Simulation summary

ωB97M-V//PBE0-D3(BJ) gives gaseous MoCp2H2 a spin multiplicity 2S+1 of the electronic ground state of 1.

rev-vdW-DF2 predicts that the band of the bend of NH bonded to C and Hf (mixed with the skeletal bend at OH bonded to two Hf; the lower in wavenumber of 2 such; one mode per cell) at the reacting site after the step OH* + aniline → NHPh* + H2O on hydroxylated m-HfO2(-111) surface (OH coverage: 2.3 nm⁻² terminal, 2.3 nm⁻² bridging) (computational cell 1.3 nm² in area) (remark: such values missed their lab check in r2SCAN+rVV10; the product may have lower forms; less sure, as it couples to atoms that were held) has a harmonic frequency ω of 446 1/cm.

r2SCAN on r2SCAN+rVV10 geometries predicts that a C atom (in C3H7ClSi; bonded to 2 H and 2 C) of reacted Si(nPr)Cl3 (split into C3H7ClSi (on O and Ru) and 2 × Cl (on Ru)) on Ru(0001)-(2×2) with 0.25 ML of O in hcp sites (θ = 0.99 nm⁻²) (remark: other products may be lower) has a ground-state partial charge on C from Bader analysis of 0.05 e, a Bader atomic charge q(C) in the core-hole final state, hole charge counted of -1.06 e and an increase in the adsorbate's Bader electron population with the core hole (an overestimate of the charge transfer) of 0.64.

PBEsol ΔSCF on r2SCAN+rVV10 geometries predicts that a Hf atom (in H4HfN2; bonded to 2 N, and to 4 N of the surface) of the adsorbed product of the step N-H* + N-Hf(NH2)3* → (N)2Hf(NH2)2* + NH3 (earlier: HfCl4 binds at N-H and loses Cl as HCl, then NH3 replaces the grafted group's Cl with NH2, releasing HCl (three times)) on β-Si3N4(0001) termination carrying 6.0 NH2 + 6.0 NH per nm² (θ = 0.67 nm⁻²) (remark: its lab check passed, but had no case like this; its calibration, in a metal, may not carry over; the product may have lower forms; less sure for a transition metal in a compound) has a Hf 4f7/2 core ionization energy (relative to the vacuum level of the surface with no adsorbate, calibrated using one experimental peak) of 19.07 eV.

LAK on r2SCAN geometries predicts that a Zn atom (neighbours O at 1.90, 1.91 and 1.98 Å; nearest metal Zn at 2.86 Å; 2.0 Å from the defect) at an O vacancy (charge +1; the missing O was bonded to 4 Zn; nearest metals Zn at 1.8 Å, Zn at 1.9 Å, Zn at 2.0 Å, Zn at 2.3 Å and Ga at 3.5 Å) in amorphous indium gallium zinc oxide with an atomic ratio of In:Ga:Zn = 1:1:4 (remark: not checked against measurements; a learned potential made the glass; the isotropic part lacks core polarization; this form is never the stable one in HSE06) has a ⁶⁷Zn Fermi contact coupling constant of 17.3 MHz, a zinc-67 principal hyperfine parameter A of smallest magnitude of 10.0 MHz, an intermediate-magnitude ⁶⁷Zn A-tensor principal component of 11.8 MHz and a largest-magnitude principal component of the zinc-67 hyperfine interaction of 30.1 MHz.

LAK ΔSCF on r2SCAN geometries gives the metal atom (of those within 4 Å) whose 1s level changes most at an O vacancy (charge +2) in InGaZnO4 in a low-density amorphous state at 4.75 g/cm³ (remark: not checked against measurements; a learned potential made the glass; some sites include a lasting rearrangement of the glass) an intersite spread in the chemical shift of the Ga 2p photoelectron binding energy (1σ, restricted to the 8 sites where that atom is Ga) of 0.50 eV and an intersite spread in the chemical shift of the Zn 2p photoelectron binding energy (1σ, restricted to the 10 sites where that atom is Zn) of 0.52 eV.

RPBE//rev-vdW-DF2 gives tetragonal CuO (space group P42/mmc) (remark: not checked against measurements; open d shells are described poorly without a U) a Δ_fG at T = 200 °C, harmonic, referenced to Cu(s) + O2(g) at p(O2) = 1 bar of -0.225 eV/atom, a Δ_fG at T = 300 °C, harmonic, referenced to Cu(s) + O2(g) at p(O2) = 1 bar of -0.180 eV/atom and a Δ_fG at T = 400 °C, harmonic, referenced to Cu(s) + O2(g) at p(O2) = 1 bar of -0.136 eV/atom.

r2SCAN+rVV10 gives pseudomorphic Nb on Pt(111) a lower principal epitaxial strain with respect to its own bcc (110) (positive = tensile) of -15.7 %, a higher principal coherency strain in the film, against its own bcc (110) (positive if tensile) of 3.2 % and an equi-biaxial in-plane strain referenced to volume-matched fcc (111) (positive = tensile) of -5.4 %.